DFT results

| Crystal | Symmetry | System | Functional | Remark | Result | experiment |
|---|---|---|---|---|---|---|
| TiRu2Al | P4/mmm | (110) surface, 8.5 Å film | PET-OMAD-S (machine-learned potential) | - | surface energy σ 2.56 J/m² | - |
| hexagonal GeSb4Te7 | P-3m1 | I substituting for Te (site 1 of 4), 1 in 28 | r2SCAN | - | computed largest energy gap near the Fermi level 0.272 eV; computed highest occupied to lowest unoccupied eigenvalue gap 0.000 eV | GeSb4Te7 (amorphous): optical gap 0.5 eV (film, optical transmission) |
| rock-salt indium nitride | Fm-3m | (1 1 0)-oriented surface, 11.5 Å thin film | PBEsol | - | surface energy σ 1.69 J/m² | - |
| Mo2WO9 (molybdenum tungsten oxide) | Cmmm | - | PBEsol | - | G_Hill 110.3 GPa; polycrystalline Young's modulus (Hill) 273.7 GPa; ω_max(Γ) of the simulation cell 935.2 1/cm | - |
| FePTe3 | - | neutral P vacancy in a sheet, periodic cell with 30 atoms | PBEsol | - | WF 4.59 eV | - |
| Li-Sc-Pt compound LiSc2Pt | Fm-3m | (1 1 0)-oriented surface, 9.2 Å thin film | r2SCAN | - | mean density of states in a window of roughly ±0.2 eV centred on EF 0.987 states/eV per atom | - |
| CdZnSe2 (cadmium zinc selenide) | Pmc2_1 | - | Stillinger-Weber (force field) | - | mean atomic volume 25.1 A^3/atom | - |
| HfNi4As2 | P42/mnm | (001) surface, 5.6 Å film | r²SCAN+rVV10 | - | mean density of states in a window of roughly ±0.2 eV centred on EF 0.893 states/eV per atom | - |
| alpha-Ga4GeO8 | C2/m | Ga-site Zn (6-fold site), 1 out of 8 | revPBE | doubtful: it includes the strain energy of another functional's geometry | substitutional energy 2.58 eV | - |
| In2Al2N3As | Pm | - | PBEsol | - | unit-cell edge length a 5.615 Å; b-axis lattice constant 3.528 Å; c 6.196 Å | - |
| HfSe2 (hafnium diselenide) | - | Se-site P in a sheet, 12.5% P doping | PBEsol | - | WF 5.46 eV | - |
| WMoN2 (tungsten molybdenum nitride) | P3m1 | (11-20)-oriented surface, 4.4 Å thin film | PBEsol | - | mean nearest-neighbor separation 1.956 Å; height difference between the highest and lowest nuclei in the film 3.165 Å; smallest interatomic separation 1.917 Å | - |
| GaAlInP3 (gallium aluminum indium phosphide) | P3m1 | (11-20)-oriented surface, 9.9 Å thin film | HSE06 | - | computed electronic band gap 1.69 eV | - |
| HfZrO4 (HZO) | Pmmn | (1 0 0)-oriented surface, 5.4 Å thin film | PBE0@PBE | - | computed electronic band gap 5.06 eV | - |
| fluorite-type Al2Cu | - | - | LDA | - | mean density of states in a window of roughly ±0.2 eV centred on EF 0.282 states/eV per atom; mean magnitude of the group velocity on the Fermi surface 11.41 10⁵ m/s | - |
| HfTiVN3 | P3m1 | (11-20) surface, 6.1 Å film | r²SCAN+rVV10 | doubtful | WF 3.31 eV | - |
| Si (silicon) | - | (1 1 1)-oriented surface, H-passivated thin film, t = 15.7 Å | SCAN | - | computed electronic band gap 1.16 eV | bulk Si (cubic, Fd-3m): band gap 1.11 eV |
| Cd4S3Se | P3m1 | - | r2SCAN | - | computed electronic band gap 1.21 eV | - |
| InMnO3 | P63/mmc | neutral In-on-Mn antisite, 30-atom cell, from the pure elements | r2SCAN | not the ground state; doubtful: it includes the strain energy of another functional's geometry | defect formation enthalpy ΔHf 1.43 eV | - |
| HfTiN2 | P-6m2 | - | MACE-MPA-0 (machine-learned potential) | - | formation energy -1.73 eV/atom | - |
| CdI2-type magnesium bromide | - | - | PBE+D2 | - | computed electronic band gap 4.37 eV | band gap 8.2 eV |
| Ag (silver) | - | (0001)-oriented slab, t ≈ 7 Å, outermost Ag atoms replaced with Pd | PBE | - | mean density of states in a window of roughly ±0.2 eV centred on EF 0.881 states/eV per atom | - |
| Mg4CdS5 | I-4m2 | - | PBEsol | - | formation energy -1.25 eV/atom | - |
| BiSbSe2Te | P2/m | 2D sheet, 2L | PBEsol+D3(BJ) | - | valence band maximum below the vacuum level 5.32 eV | - |
| hexagonal hafnium diboride | - | neutral B vacancy, B-rich case, periodic cell with 24 atoms | r2SCAN | - | defect formation enthalpy ΔHf 3.76 eV | - |
| SiGeC4N8 | P-43m | - | PBE | - | static relative permittivity 4.9 | - |
| Hf2SSe2Te | P3m1 | neutral Te interstitial, 24-atom cell, from the pure elements | PET-OMat-S (machine-learned potential) | doubtful: it includes the strain energy of another functional's geometry | defect formation enthalpy ΔHf 2.72 eV | - |
| Ca-Ag-Zn compound Ca2AgZn | Amm2 | (0 1 0)-oriented surface, 4.0 Å thin film | PBEsol | - | mean density of states in a window of roughly ±0.2 eV centred on EF 0.685 states/eV per atom | - |
| GaAlAs2 (gallium aluminum arsenide) | Cm | neutral As vacancy (site 2 of 6), periodic cell with 36 atoms | PBEsol | doubtful | net spin magnetisation per cell 0.166 μ_B; maximum local spin moment 0.011 μ_B | - |
| NiCu2Al | P3m1 | - | PBE | - | computed electronic band gap 0.00 eV | - |
| TiSnS3Te | P3m1 | with -0.5% equibiaxial strain parallel to (0001) in the ordered crystal's frame | r²SCAN+rVV10 | - | mean density of states in a window of roughly ±0.4 eV centred on EF 0.179 states/eV per atom | - |
| cadmoselite (cadmium selenide) | - | (11-20)-oriented surface, 8.6 Å thin film | PBEsol | - | mean nearest-neighbor separation 2.587 Å; height difference between the highest and lowest nuclei in the film 6.861 Å; smallest interatomic separation 2.566 Å | - |